Within r²SCAN, body-centred cubic molybdenum (110) surface carrying one hydrogen adatom per surface cell (surface unit cell of area 112 Å²) is found to have a mean Mo-H bond length between added atoms and substrate of 1.99 Å.